When B on Si's site next to interstitial Na in α-quartz SiO2 (P3221) (charge +1, spin 1/2, about C1 symmetry, nucleus: Na with 6 O at 2.20 to 2.62 Å, part of the defect, 2.26 Å from the atom with the most spin) is calculated with DFT-HSE06 (remark: not fully relaxed; the isotropic part lacks core polarization), the principal ²³Na hyperfine value (smallest in size) is -2.86 MHz, the principal ²³Na hyperfine value (middle in size) is -5.46 MHz and the principal ²³Na hyperfine value (largest in size) is -6.09 MHz.